DFT results

According to GGA-PBEsol, NaInS2 in C2 has a transverse wave speed cT in a polycrystalline solid of 2.132 km/s and a Debye temperature (elastic) of 250.2 K.
As measured, Cd0.4Zn0.6O (alloy, wurtzite, P63mc) has an optical gap of 2.95 eV (direct, electrodeposited polycrystalline film, optical transmission). According to GGA-PBEsol, ordered Cd0.4Zn0.6O in Cm (-2.4% uniaxial deformation along [100]) has a calculated electronic band gap of 0.00 eV.
According to HSE06+D3, 2H-tungsten(IV) selenide in P63/mmc (sheared by +3% between the [11-20] and [0001] axes) has a mean distance to the closest neighbouring atom of 2.513 Å, a shortest W nearest-neighbour distance of 2.513 Å and a longest W–neighbour distance in the first coordination sphere of 2.515 Å.
At the r²SCAN+D3(BJ) level, MgS2O6 in R3 shows a volume of 13.7 A^3/atom.
According to r²SCAN, ordered Cd0.5Hg0.25Zn0.25Te in P3m1 (sheared by +6.75% between the [0001] and [11-20] axes) (remark: without LO-TO splitting) has a maximum zone-center phonon frequency (no LO-TO splitting) of 176 cm^-1.
At the r²SCAN level, Ag2HgSnS2Se2 in Fmm2 (-1.2% biaxial strain in the (001) plane) shows a lattice parameter along the a axis of 8.129 Å, a b of 8.355 Å, a c-axis length of 12.35 Å, a ρ_calc of 5.996 g/cc, a mean distance to the closest neighbouring atom of 2.507 Å and a shortest Hg nearest-neighbour distance of 2.601 Å.
At the r²SCAN level, HfPd3 in Pm-3m (remark: without LO-TO splitting) shows a maximum zone-center phonon frequency (no LO-TO splitting) of 201 cm^-1.
According to r²SCAN, CaAgZnSi2 in I-4m2 (+3% equibiaxial strain in (001), other strain components zero) has a lowest zone-centre optic mode frequency (negative when imaginary) of 72.91 cm^-1.
At the r²SCAN level, YV2Ga2 in I4/mmm (remark: without LO-TO splitting) shows a maximum zone-center phonon frequency (no LO-TO splitting) of 276 cm^-1.
According to HSE, Zn2GeSiSb4 in I-4 has a conduction-band effective mass of 0.15 m_e.
At the GGA-PBEsol level, NbB4 in P63/mmc shows an E_form of -0.25 eV atom⁻¹.
At the GGA-PBEsol level, Sr2PbS3 in P-3m1 shows a volume of 26.4 A^3/atom.
At the r²SCAN level, FeRhSi2 in P4/mmm (lattice parameters set to FeCoSi2 values) shows a mean distance to the closest neighbouring atom of 2.376 Å and a ⟨d⟩ from the Rh site to its 8 NNs of 2.376 Å.
According to r²SCAN+D4, BiSb3SeTe5 in Cm has a hole eff. mass (directional harmonic avg.) of 0.150 m_e and an E_mix (ref. Sb4SeTe5 and Bi4SeTe5, both C2/m) of 3.880 meV per atom.
At the PET-MAD-S 1.6 (machine-learned potential) level, InB4NSb4 in R3m shows a lowest zone-centre optic mode frequency (negative when imaginary) of 44.22 cm^-1.
When unstrained MnCo2Si (Fm-3m) is measured, the saturation moment per atom is 1.24 μB (bulk). According to r²SCAN, L21 MnCo2Si (biaxially strained by +1.5% in the (110) plane) has a net spin moment of 1.25 μ_B/atom.
According to SCAN, GeSi6C in R3m (at 10 GPa) has an electronic DOS in a window of about ±0.2 eV centered on the Fermi energy of 0.035 states/eV per atom.
According to MACE-MPA-0 (machine-learned potential), InSb2O4Br in P4/mmm has a bulk modulus K of 70 GPa.
At the GGA-PBEsol level, Sr2CdO3 in Imm2 (biaxially strained by +0.8% in the (001) plane) shows a lowest zone-centre optic mode frequency (negative when imaginary) of 28.23 cm^-1.
At the HSE level, ordered In0.2Ga0.6Al0.2P in R3m (lattice parameters set to InGa3AlAs5 values) shows a lowest zone-centre optic mode frequency (negative when imaginary) of 53.25 cm^-1.
At the CHGNet 0.3.0 (machine-learned potential) level, Ti4Co7Ni in P2/m (at 5 GPa) (remark: without LO-TO splitting) shows a maximum zone-center phonon frequency (no LO-TO splitting) of 348 cm^-1.
According to LDA, AgGeSeS2 in C2/m has a calculated electronic band gap of 0.00 eV.
According to HSE, BaPt in R-3m has a calculated electronic band gap of 0.00 eV.
According to HSE, Mo2RuNi in P4/mmm has a volume of 13.5 A^3/atom.
At the r²SCAN+rVV10 level, MnFe2In3 in Cmmm shows an E_form of 0.11 eV atom⁻¹.
At the MS-B86bl level, CoSiSO2 in Pmc21 (at 4 GPa) shows a net spin moment of 0.20 μ_B/atom.
According to GGA-PBEsol, Ga3Al2P3Sb2 in Imm2 (-3% biaxial strain in the (001) plane, other dimensions held) (remark: without LO-TO splitting) has a maximum zone-center phonon frequency (no LO-TO splitting) of 443 cm^-1.
At the GGA-PBEsol level, RbMg4P3 in P4/mmm shows a directionally averaged long-wavelength refractive index of 2.599.
At the GGA-PBEsol level, K2Na2SiCN4 in Cm shows a conduction-band effective mass of 0.61 m_e.
At the HSE level, ordered Sn0.2Si0.8 in C2/m shows a volume of 22.6 A^3/atom.
According to GGA-PBEsol, Hf3Ag2AuZn6 in Immm has a calculated electronic band gap of 0.00 eV.
According to PET-OMAD-S (machine-learned potential), KRbTe in F-43m has a lowest zone-centre optic mode frequency (negative when imaginary) of 84.72 cm^-1.